r2SCAN predicts that GaBP2 (P3m1) (biaxially strained by +0.8% in the (11-20) plane) has a (11-20) out-of-plane strain of -0.308 %.